Calculated properties

With r2SCAN, we obtain for antimony diffusing by the vacancy mechanism in copper (space group Fm-3m) (replacing copper, with a copper-site vacancy as its partner) a Bader charge of Sb (in the lowest state) of 0.12 e, a magnetic moment of Sb (in the lowest state) of 0 μB, a relaxation volume (in the lowest state) of 7.1 Å³ and a shortest Sb-Cu distance (in the lowest state) of 2.56 Å.
Calculations on gaseous Ta(NMe2)3 (name: tris(dimethylamido)tantalum) with G0W0@ωB97X-D3(BJ)//ωB97X-D3(BJ) (remark: not checked against measurements) yield a binding energy of occupied level 13 (counted from the highest, with levels of like energy grouped) of 16.3 eV, a binding energy of occupied level 14 (counted from the highest, with levels of like energy grouped) of 20.0 eV, a binding energy of occupied level 15 (counted from the highest, with levels of like energy grouped) of 22.9 eV and a binding energy of occupied level 16 (counted from the highest, with levels of like energy grouped) of 27.2 eV.
With r2SCAN with HSE06 band edges, we obtain for Sr on B's site in Al7BN8 (space group Cm) (an ordered alloy, with the pure elements as reservoirs) (remark: not converged with the cell's size; not checked against measurements) a formation energy with Fermi level in mid gap of 0.51 eV and a most stable charge with Fermi level in mid gap of -1 e.
Calculations on an O atom (neighbours Ga at 1.84 Å (which has 4 O), Ga at 1.84 Å (3 O), Zn at 1.89 Å (4 O); 2.61 Å from the defect) at an O vacancy holding one H (charge -1; as H on metal; the missing O was bonded to 3 Ga; nearest metals Ga at 1.8 Å, Ga at 1.8 Å, Ga at 1.9 Å, Zn at 3.6 Å and Ga at 3.6 Å) in amorphous Ga-Zn oxide (Ga:Zn = 5:1) with LAK on r2SCAN geometries (remark: such values missed their lab check; a learned potential made the glass; metals trap two of the electrons) yield a quadrupole coupling C_Q of ¹⁷O of 4.01 MHz and a field-gradient asymmetry η of 0.62.
With ωB97M-V with measured sublimation enthalpies, we obtain for the reaction Ni(CH2CHCH2)Cp(g) + 21/2 O2(g) → Ni(s) + 8 CO2(g) + 5 H2O(g) (remark: this method missed its lab check) a reaction enthalpy at 298 K of -47.22 eV.
Calculations on the reaction Ti(N(CH3)2)2Cl2* → Ti(N(CH3)2)Cl2* + N(CH3)2* on Si-terminated C54-TiSi2(111) precovered with 17.6 Ti per nm² (lateral cell area: 1.36 nm²) with r2SCAN+rVV10//rev-vdW-DF2 (remark: the same calculation in rev-vdW-DF2 missed its lab check on clean surfaces' barriers; the program warned about an electronic state; an adsorbed state may be short-lived; it may split as it lands) yield an activation barrier from the adsorbed reactant of 0.27 eV.
With PBEsol ΔSCF on r2SCAN+rVV10 geometries, we obtain for a C atom (in C2H6Al; bonded to 3 H and Al; C-Al 1.95 Å) of the adsorbed product of the step AlMe3 → AlMe2* + Me* on bare rutile TiO2(110) (coverage 0.87 per nm²) (remark: not checked against measurements; the product may have lower forms) a core-level C 1s binding-energy shift (relative to C bonded to 3 H and Al in gaseous AlMe3) of -1.04 eV.
Calculations on a single Sn adatom at a B step (with a triangular microfacet) of Ir(111) with PBEsol yield an energy at the step's foot relative to the terrace of -0.820 eV.
With HSE06 on r2SCAN+rVV10 geometries, we obtain for Lu-doped wurtzite GaN with Lu on 33.3% of cation sites ((0001) film, +3% biaxial strain, one Ga<sub>32</sub>Lu<sub>16</sub>N<sub>48</sub> SQS, lowest-barrier unconstrained switching path found, 48 f.u.) a calculated band gap (at the transition state) of 2.54 eV.
With HSE06 on r2SCAN geometries, we obtain for an In atom (bonded to 5 O; 3.77 Å from the defect) at an O vacancy with one H 3.9 Å away (charge -1; as H on metal; the missing O was bonded to 1 In, 2 Ga and 1 Zn; the metals nearest to the vacant site are Ga at 1.8 Å, In at 2.0 Å, In at 2.2 Å, Zn at 2.5 Å and In at 3.2 Å) in amorphous In-Ga-Zn oxide (In:Ga:Zn = 1:2:1) (remark: such values missed their lab check, which had only other elements; a learned potential made the glass; the structure isn't a minimum in HSE06; metals trap two of the electrons, and in HSE06 such forms are almost never as stable as charge +1) a quadrupole coupling C_Q of ¹¹⁵In of -268 MHz.
Calculations on HfO<sub>2</sub>:Ho (Pca2₁, 12.5% cation-site substitution, 3.12% of O sites vacant for charge balance) (zero stress, one Hf<sub>28</sub>Ho<sub>4</sub>O<sub>62</sub> special quasirandom structure (SQS)) with LDA (remark: not checked against measurements) yield a lattice constant a of 5.188 Å, a lattice constant b of 5.015 Å and a lattice constant c of 5.060 Å.
Calculations on an O atom (bonded to 3 In and 1 Zn; 3.10 Å from the defect) at an O vacancy with one H 2.7 Å away (charge -1; as H on metal; the missing O was bonded to 3 In; the metals nearest to the vacant site are Ga at 1.6 Å, In at 2.1 Å, In at 2.1 Å, In at 2.2 Å and In at 3.9 Å) in a-InGaZnO (In:Ga:Zn = 10:1:1) with r2SCAN (remark: not checked against measurements; a learned potential made the glass; it may ionize in a larger cell; metals trap two of the electrons, and in HSE06 such forms are almost never as stable as charge +1; without the cell's charged background, about 0.2 eV higher per unit of positive charge; with the core hole its sign may differ) yield an initial-state O 1s binding-energy shift (relative to its element's mean in the defect-free film) of -0.22 eV and an initial-state O 1s binding-energy shift (relative to the same atom without the defect) of -0.01 eV.